First-principles data

A neutral Fe vacancy in Sr3HfFe2O9 (space group P-3m1) (45-atom cell) was studied in r2SCAN meta-GGA, where its total spin moment ms of the cell equals 16 μ_B and its maximum local spin moment equals 2.773 μ_B.